Computed values

According to SevenNet-0 (machine-learned potential), Hf3O8 in Cmmm has an E_form of -2.53 eV atom⁻¹.
According to RPBE, a two-dimensional crystal of carbon (+1.5% in-plane biaxial strain) has a work function of 4.44 eV.
At the DFT-LDA level, a (0001)-oriented surface of FeRu3 in P6_3/mmc (4.2 Å thin film) (remark: doubtful) shows a work function of 5.32 eV.
According to PBE+D3(BJ), a two-dimensional crystal of TaMoSe4 in Cm (thickness of 2 layers) has an energy of cleavage of 0.65 J/m2.
According to revPBE, SiC3 in P-4m2 has a Voigt–Reuss–Hill shear modulus of 257.7 GPa, a Hill Young's modulus EH of 586.5 GPa, a VRH Poisson's ratio of 0.138, a longitudinal wave speed cL in a polycrystal of 13.70 km s⁻¹, a polycrystalline shear wave velocity of 8.877 km s⁻¹ and a Debye temperature (elastic) of 1441 K.
At the DFT (PBEsol) level, Na3BSe2S in Cc shows a mean atomic volume of 22.4 Å3/atom.
According to SevenNet-l3i5 (machine-learned potential), substitutional indium on the lead site (In_Pb) (4-fold site) in antiferroelectric orthorhombic lead hafnium oxide (1-in-8 replacement) has an energy of substitution of 0.69 eV.
According to r2SCANh, the (100) surface of HfSi4C5 in I-4 (3.5 Å film) (remark: doubtful: so small a gap may close between the k-points) has a calculated band gap of 0.06 eV.
According to PET-MAD-S 1.6 (machine-learned potential), the (11-20) surface of Ga2NP in R3m (5.3 Å film) has a surface energy of 0.79 J/m2.
At the MACE-MPA-0 (machine-learned potential) level, GdEuO2 in R3m shows a stiffness matrix element C44 of 33.49 GPa, a VRH Poisson's ratio of 0.303, a longitudinal wave speed cL in a polycrystal of 4.147 km s⁻¹, a polycrystalline shear wave velocity of 2.205 km s⁻¹ and a Debye temperature (elastic) of 269.0 K.
At the HSE06+D3(BJ) level, substitutional germanium on the boron site (Ge_B) in B2Te5 in I4/m (1-in-8 replacement) (remark: doubtful) shows a total spin magnetic moment of the cell of 0.251 μ_B and a max. atomic spin moment ms of 0.023 μ_B.
According to PBE+D3(BJ), In3GaTeSe3 in P3m1 has a unit cell dimension a of 4.039 Å and a c of 33.53 Å.